Simulation summary

monoclinic hafnium oxide, O vacancy next to a Nb dopant on a Hf site (V(O)–Nb(Hf)), 3-fold Hf-coordinated O site, mean distance 2.08 Å, total magnetic moment 1 μB for q = -2 and 2 μB for q = -3, metastable configuration for q = -2 by DFT (r2SCAN) (remark: the spin is unsure; this method missed its lab check) → (−3/−2) CTL above the VBM 4.42 eV, (−3/−2) CTL below the CBM 0.16 eV
4H-silicon carbide (P63mc, #186), Rh dopant on a Si site (Rh(Si)), global-minimum configuration found for each charge state by hybrid DFT (HSE06) (remark: not checked against measurements) → (−1/0) CTL above the VBM 2.20 eV, d(ET − EV)/dp, 0/-1 level 7 meV/GPa, pressure derivative of the (0/-1) level depth below the conduction-band minimum -5 meV/GPa